Calculated properties

formula	symmetry	functional	volume [Å³/atom]
MgAg₂SiO₄	C2/m	optB88-vdW	11.4
GaAl5As6	P-4m2	SCAN+rVV10	22.7